DFT results

Crystal & Space group & Theory & Remark & Energy of mixing from InSnSb and InGeSb in the P3m1 structure [meV/atom] \\
\hline
Sn2In3GeSb3 & R3, no. 146 & revTPSS & doubtful: it includes the strain energy of another functional's geometry & 6.766 \\